Calculated properties

* GaAl2PSb2 (space group Cm), (010) surface, 8.4 Å film: HSE theoretical energy gap 1.48 eV
* La$_{4}$SbTe$_{2}$Se (space group P2/m): HSE theoretical energy gap 0.00 eV